First-principles data

HSE06 predicts that an O vacancy in amorphous In-Ga-Zn oxide (In:Ga:Zn = 4:2:3) (168-atom sample no. 3) (remark: a learned potential made the glass; not checked against measurements; the RPA puts such levels lower in energy; corrected for the glass's own relaxation) has a transition level below conduction band (+2/0, between each charge's most stable site) of -0.35 eV.
r2SCAN+rVV10 predicts that SiMe3Cl adsorbed on hydroxylated anatase TiO2(001), with 4.7 terminal OH per nm² (non-dissociative adsorption, θ = 0.78 nm⁻²) (remark: the real surface's reconstruction is left out) has a shortest hydrogen bond (O-H···Cl, from the surface's H to the acceptor) of 2.26 Å and a largest change in Si-Cl bond length on adsorption of 0.032 Å.